gaseous SeMe2, name: dimethylselenium | binary-encounter-Bethe (BEB) theory on Hartree-Fock orbitals with an ωB97M-V threshold (remark: not checked against measurements) | total EI cross section (70 eV): 10.4 Å² | total EI cross section (100 eV): 9.84 Å² | total EI cross section (200 eV): 7.48 Å² | total EI cross section (500 eV): 4.24 Å² | total EI cross section (1000 eV): 2.54 Å²
gaseous GeCl2Br, name: bromodichlorogermyl radical | binary-encounter-Bethe (BEB) theory on Hartree-Fock orbitals with an ωB97M-V threshold (remark: not checked against measurements) | total EI cross section (70 eV): 12.8 Å² | total EI cross section (100 eV): 12.1 Å² | total EI cross section (200 eV): 9.17 Å² | total EI cross section (500 eV): 5.18 Å² | total EI cross section (1000 eV): 3.09 Å²
gaseous Ru(allyl)Br(CO)3, name: (allyl)bromotricarbonylruthenium | binary-encounter-Bethe (BEB) theory on Hartree-Fock orbitals with an ωB97M-V threshold (remark: not checked against measurements; Hartree-Fock's electronic state may differ from DFT's) | total EI cross section (70 eV): 22.8 Å² | total EI cross section (100 eV): 22.6 Å² | total EI cross section (200 eV): 18.5 Å² | total EI cross section (500 eV): 11.2 Å² | total EI cross section (1000 eV): 6.86 Å²
gaseous V(SiH3)Cl3, name: trichloro(silyl)vanadium | binary-encounter-Bethe (BEB) theory on Hartree-Fock orbitals with an ωB97M-V threshold (remark: not checked against measurements; Hartree-Fock's electronic state may differ from DFT's) | total EI cross section (70 eV): 15.8 Å² | total EI cross section (100 eV): 15.3 Å² | total EI cross section (200 eV): 12.0 Å² | total EI cross section (500 eV): 6.97 Å² | total EI cross section (1000 eV): 4.21 Å²
gaseous GaI2, name: gallium diiodide | binary-encounter-Bethe (BEB) theory on Hartree-Fock orbitals with an ωB97M-V threshold (remark: not checked against measurements) | total EI cross section (70 eV): 13.2 Å² | total EI cross section (100 eV): 12.1 Å² | total EI cross section (200 eV): 8.95 Å² | total EI cross section (500 eV): 5.10 Å² | total EI cross section (1000 eV): 3.10 Å²
gaseous ZnBrI, name: bromoiodozinc | binary-encounter-Bethe (BEB) theory on Hartree-Fock orbitals with an ωB97M-V threshold (remark: not checked against measurements) | total EI cross section (70 eV): 11.6 Å² | total EI cross section (100 eV): 10.8 Å² | total EI cross section (200 eV): 8.32 Å² | total EI cross section (500 eV): 4.93 Å² | total EI cross section (1000 eV): 3.04 Å²
gaseous GeH2(NMe2)2, name: bis(dimethylamino)germane | binary-encounter-Bethe (BEB) theory on Hartree-Fock orbitals with an ωB97M-V threshold (remark: not checked against measurements) | total EI cross section (70 eV): 19.4 Å² | total EI cross section (100 eV): 18.9 Å² | total EI cross section (200 eV): 14.9 Å² | total EI cross section (500 eV): 8.68 Å² | total EI cross section (1000 eV): 5.24 Å²
gaseous GeI2, name: diiodogermylene | binary-encounter-Bethe (BEB) theory on Hartree-Fock orbitals with an ωB97M-V threshold (remark: not checked against measurements) | total EI cross section (70 eV): 14.0 Å² | total EI cross section (100 eV): 12.6 Å² | total EI cross section (200 eV): 9.00 Å² | total EI cross section (500 eV): 4.86 Å² | total EI cross section (1000 eV): 2.85 Å²
gaseous LaCl2(OiPr), name: dichloro(isopropoxo)lanthanum | binary-encounter-Bethe (BEB) theory on Hartree-Fock orbitals with an ωB97M-V threshold (remark: not checked against measurements; Hartree-Fock's electronic state may differ from DFT's) | total EI cross section (70 eV): 20.5 Å² | total EI cross section (100 eV): 19.9 Å² | total EI cross section (200 eV): 15.8 Å² | total EI cross section (500 eV): 9.23 Å² | total EI cross section (1000 eV): 5.58 Å²
gaseous HMe-amd, name: N,N'-dimethylacetamidine | binary-encounter-Bethe (BEB) theory on Hartree-Fock orbitals with an ωB97M-V threshold (remark: not checked against measurements) | total EI cross section (70 eV): 14.5 Å² | total EI cross section (100 eV): 14.2 Å² | total EI cross section (200 eV): 11.4 Å² | total EI cross section (500 eV): 6.76 Å² | total EI cross section (1000 eV): 4.11 Å²
gaseous MnI(CO)3, name: tricarbonyliodomanganese | binary-encounter-Bethe (BEB) theory on Hartree-Fock orbitals with an ωB97M-V threshold (remark: not checked against measurements; its ionization threshold is unsure; Hartree-Fock's electronic state may differ from DFT's; a ground state's spin is unsure) | total EI cross section (70 eV): 15.2 Å² | total EI cross section (100 eV): 15.1 Å² | total EI cross section (200 eV): 12.6 Å² | total EI cross section (500 eV): 7.80 Å² | total EI cross section (1000 eV): 4.85 Å²
gaseous SnCl2(PMe3), name: dichloro(trimethylphosphine)tin | binary-encounter-Bethe (BEB) theory on Hartree-Fock orbitals with an ωB97M-V threshold (remark: not checked against measurements) | total EI cross section (70 eV): 22.3 Å² | total EI cross section (100 eV): 21.1 Å² | total EI cross section (200 eV): 16.1 Å² | total EI cross section (500 eV): 9.15 Å² | total EI cross section (1000 eV): 5.47 Å²
gaseous VCl3(NCO), name: trichloro(isocyanato)vanadium | binary-encounter-Bethe (BEB) theory on Hartree-Fock orbitals with an ωB97M-V threshold (remark: not checked against measurements; Hartree-Fock's electronic state may differ from DFT's) | total EI cross section (70 eV): 14.9 Å² | total EI cross section (100 eV): 14.9 Å² | total EI cross section (200 eV): 12.2 Å² | total EI cross section (500 eV): 7.34 Å² | total EI cross section (1000 eV): 4.50 Å²
gaseous GeCl(NH2), name: amidochlorogermanium | binary-encounter-Bethe (BEB) theory on Hartree-Fock orbitals with an ωB97M-V threshold (remark: not checked against measurements) | total EI cross section (70 eV): 9.13 Å² | total EI cross section (100 eV): 8.68 Å² | total EI cross section (200 eV): 6.66 Å² | total EI cross section (500 eV): 3.80 Å² | total EI cross section (1000 eV): 2.27 Å²
gaseous MgBr(NH2), name: amidobromomagnesium | binary-encounter-Bethe (BEB) theory on Hartree-Fock orbitals with an ωB97M-V threshold (remark: not checked against measurements) | total EI cross section (70 eV): 9.52 Å² | total EI cross section (100 eV): 8.92 Å² | total EI cross section (200 eV): 6.71 Å² | total EI cross section (500 eV): 3.78 Å² | total EI cross section (1000 eV): 2.25 Å²
gaseous AuMe, name: methylgold | binary-encounter-Bethe (BEB) theory on Hartree-Fock orbitals with an ωB97M-V threshold (remark: not checked against measurements; Hartree-Fock's electronic state may differ from DFT's) | total EI cross section (70 eV): 9.19 Å² | total EI cross section (100 eV): 9.00 Å² | total EI cross section (200 eV): 7.30 Å² | total EI cross section (500 eV): 4.39 Å² | total EI cross section (1000 eV): 2.69 Å²